Calculated properties

r2SCAN gives orthorhombic RbNbTeO6 (Imma, No. 74) a cell volume per atom of 15.2 Å³ per atom.

r2SCAN+rVV10 predicts that GeAsS (P-1) has a LTC in the direction of easiest heat flow at 300 K from the phonon Boltzmann equation at the r2SCAN level of 16.51 W/m·K.

r2SCAN with independent particles and HSE06's gap, where absorption reaches 1 per μm predicts that orthorhombic Sb3AsS6 (Pmc21, No. 26) (remark: by direct transitions alone, 0.20 eV above the indirect gap) has an E(α = 1 μm⁻¹) of 1.57 eV.

r2SCAN predicts that MgVB4 (P6/mmm) has a formation enthalpy of -0.49 eV atom⁻¹.

r2SCAN+rVV10 predicts that an orthorhombic Mg3TeSe2(011) slab (Immm, No. 71) has a surface formation energy of 0.62 J/m2.

Boltzmann equation in r2SCAN+U gives hexagonal Mn5(AsO4)3Cl (P63/m, No. 176) (remark: without scattering by spins) a ratio of maximum to minimum directional lattice thermal conductivity at 300 K from the Boltzmann transport equation with r2SCAN+U of 1.71, a r2SCAN+U BTE phonon thermal conductivity κph in the direction of poorest heat conduction at 300 K of 2.14 W/m·K and an average lattice thermal conductivity at 300 K (r2SCAN+U) of 2.65 W/m·K.

AMSET without the carriers' screening of phonons (r2SCAN's bands fitted to HSE06's, with spin-orbit coupling) gives rhombohedral ZnAlAsS (R3m, No. 160) a POP share of the total hole scattering rate at 600 K (pure crystal) of 92 %, an AMSET p-type PF_best/PF_worst at 600 K and the optimal doping for the best axis of 21.7, a (S²σ)_max for hole doping along the highest-PF axis (AMSET, T = 600 K) of 17.5 μW/(cm K²), a p-type conductivity at p = 10¹⁹ cm⁻³ and 600 K (AMSET) of 30 S/cm and a μh (p = 10¹⁹ cm⁻³, 600 K, AMSET) of 18 cm2/V·s.

r2SCAN, for the best-conducting or the mean polarisation predicts that Mg2ZrSn (P4/mmm) (remark: above a zero of ε1 at 2.39 eV that is too damped to count) has a lowest plasmon energy for the most conductive or the average polarisation of 14.07 eV.